First-principles data

Bi1 C1 Ca1 La2 (space group P4/mmm, No. 123), neutral bismuth-site vacancy, periodic cell with 30 atoms
functional: DFT (r2SCAN)
average DOS within approximately ±0.4 eV of the Fermi level: 0.599 states/eV per atom

O6 Ta2 W1 (space group C2/m, No. 12)
functional: HSEsol
calculated energy band gap: 0.0 eV

orthorhombic SrSnO3 (space group Pnma), (001) surface, 11.4 Å film
functional: rigid-ion Morse (force field)
remark: doubtful
E_surf: 1.7 J m⁻²

Cs1 F4 Fe1 (space group Pbcm, No. 57), barium replacing cesium, site fraction 1/4
functional: DFT (PBEsol)
remark: not the ground state
net spin magnetic moment per cell: 19 μ_B
largest atomic spin magnetic moment: 3.890 μ_B

Ir1 V9 (0 1 0) surface (space group C2/m, No. 12), slab thickness = 8.4 Å
functional: BEEF-vdW
average DOS within approximately ±0.2 eV of the Fermi level: 1.249 states/eV per atom

Al2 Ca2 O5 (space group Fmmm, No. 69), gallium replacing aluminum (4-fold site), site fraction 1/8
functional: hybrid DFT (HSE06)
remark: doubtful: it includes the strain energy of another functional's geometry
substitutional energy: 2.8 eV

Au4 Ir3 La8 Pd1 (space group R-3m, No. 166), neutral lanthanum-site vacancy (next to 3 Au, 2 Ir and 1 Pd), 32 atoms per supercell, pure elements as reference
functional: vdW-DF-C09
remark: doubtful: it includes the strain energy of another functional's geometry
formation energy: 3.4 eV

In3 Mg3 Pt2 Rh1 (space group P-62m, No. 189)
functional: DFT (PBEsol)
cell length a: 7.682 Å
c-axis lattice parameter: 3.154 Å
ρ: 9.379 g cm⁻³
average nearest-neighbor distance ⟨d_NN⟩: 2.766 Å
shortest interatomic contact: 2.692 Å